With ωB97M-V//ωB97X-D3(BJ), we obtain for the gas-phase dissociation 2-C4F8⁺ → CF3CFCFCF2 + F⁺ (parent molecule: (E)-octafluoro-2-butene) (remark: not checked against measurements) a dissociation energy at 0 K of 11.58 eV. With ωB97M-V//ωB97X-D3(BJ), we obtain for the gas-phase dissociation SiPhCl2⁺ → SiCl2 + Ph⁺ (remark: not checked against measurements) a dissociation energy at 0 K of 3.72 eV. Calculations on the gas-phase dissociation P(O)H2⁺ → PH2 + O⁺ with ωB97M-V//ωB97X-D3(BJ) (remark: not checked against measurements) yield a dissociation energy at 0 K of 9.51 eV. With ωB97M-V//ωB97X-D3(BJ), we obtain for the gas-phase dissociation MoMe(CO)2⁻ → Mo(CO)2⁻ + CH3 (remark: not checked against measurements; unsure, as CCSD(T) disagrees; a ground state's spin is unsure) a dissociation energy at 0 K of 3.02 eV. Calculations on F atom loss from gas-phase RhF(NH₂)⁻ to give Rh(NH₂)⁻ with ωB97M-V//ωB97X-D3(BJ) (remark: not checked against measurements; spin-contaminated) yield a dissociation energy at 0 K of 5.47 eV. With ωB97M-V//ωB97X-D3(BJ), we obtain for the gas-phase dissociation Zn(EtCp)2⁻ (rearranged) → Zn(EtCp) + EtCp⁻ (remark: not checked against measurements) a dissociation energy at 0 K of 1.26 eV. With ωB97M-V//ωB97X-D3(BJ), we obtain for Cl atom loss from gas-phase ZnCl₂(CO)⁻ to give ZnCl(CO)⁻ (remark: not checked against measurements) a dissociation energy at 0 K of 3.63 eV. Calculations on the gas-phase dissociation Ca(allyl)2⁻ → Ca(allyl)⁻ + allyl with ωB97M-V//ωB97X-D3(BJ) (remark: not checked against measurements) yield a dissociation energy at 0 K of 1.94 eV. With ωB97M-V//ωB97X-D3(BJ), we obtain for the gas-phase dissociation GaH(AsH3)⁺ → Ga(AsH3) + H⁺ (remark: not checked against measurements) a dissociation energy at 0 K of 8.86 eV. With ωB97M-V//ωB97X-D3(BJ), we obtain for the gas-phase dissociation AlCl(NEt2)⁺ → Al(NEt2)⁺ + Cl (remark: not checked against measurements) a dissociation energy at 0 K of 4.58 eV. With ωB97M-V//ωB97X-D3(BJ), we obtain for the gas-phase dissociation Mg(NH2)(OtBu)⁻ → Mg(NH2)⁻ + OtBu (remark: not checked against measurements) a dissociation energy at 0 K of 3.34 eV. Calculations on the gas-phase dissociation SnMe3(SiMe3)⁺ → SnMe2(SiMe3)⁺ + CH3 with ωB97M-V//ωB97X-D3(BJ) (remark: not checked against measurements) yield a dissociation energy at 0 K of 1.23 eV. Calculations on the gas-phase dissociation SiMe(vinyl)⁻ → SiMe⁻ + C2H3 with ωB97M-V//ωB97X-D3(BJ) (remark: not checked against measurements) yield a dissociation energy at 0 K of 3.63 eV. Calculations on the gas-phase dissociation BH2Ph⁺ → BH2 + Ph⁺ with ωB97M-V//ωB97X-D3(BJ) (remark: not checked against measurements) yield a dissociation energy at 0 K of 4.16 eV. With ωB97M-V//ωB97X-D3(BJ), we obtain for the gas-phase dissociation SnH2(NMe3)⁺ → SnH2 + NMe3⁺ (remark: not checked against measurements) a dissociation energy at 0 K of 1.76 eV. Calculations on the gas-phase reaction WF₂Cl₃⁻ → WFCl₃ + F⁻ with ωB97M-V//ωB97X-D3(BJ) (remark: not checked against measurements) yield a dissociation energy at 0 K of 4.38 eV. Calculations on the gas-phase dissociation tBu⁻ → Me2C=CH2 + H⁻ (parent molecule: tert-butyl radical) with ωB97M-V//ωB97X-D3(BJ) (remark: not checked against measurements; the ion is at best metastable) yield a dissociation energy at 0 K of 0.62 eV. With ωB97M-V//ωB97X-D3(BJ), we obtain for the unimolecular decomposition of the free WF₂Cl cation to Cl + WF₂⁺ (remark: not checked against measurements; a ground state's spin is unsure) a dissociation energy at 0 K of 4.16 eV. With ωB97M-V//ωB97X-D3(BJ), we obtain for the TaH₂F₂ + F⁺ dissociation channel of the isolated, rearranged TaH₂F₃⁺ ion (remark: not checked against measurements) a dissociation energy at 0 K of 14.14 eV. With ωB97M-V//ωB97X-D3(BJ), we obtain for the gas-phase dissociation CoCp(CO)(PH3)⁺ → CoCp(PH3)⁺ + CO (remark: not checked against measurements; the double hybrid and the other functionals disagree) a dissociation energy at 0 K of 1.21 eV. Calculations on the unimolecular decomposition NiBr(NH₂)⁻ → NH₂ + NiBr⁻ in vacuum with ωB97M-V//ωB97X-D3(BJ) (remark: not checked against measurements; a ground state's spin is unsure) yield a dissociation energy at 0 K of 3.69 eV. Calculations on the gas-phase dissociation ZnMe(CH2SiMe3)⁻ → ZnMe⁻ + CH2SiMe3 with ωB97M-V//ωB97X-D3(BJ) (remark: not checked against measurements; more diffuse functions might bind the anion more; the ion is at best metastable) yield a dissociation energy at 0 K of 2.02 eV. Calculations on the gas-phase reaction TaBr₅⁻ → TaBr₄ + Br⁻ with ωB97M-V//ωB97X-D3(BJ) (remark: not checked against measurements) yield a dissociation energy at 0 K of 2.38 eV. Calculations on the gas-phase dissociation CrS⁻ → Cr⁻ + S with ωB97M-V//ωB97X-D3(BJ) (remark: not checked against measurements) yield a dissociation energy at 0 K of 4.20 eV.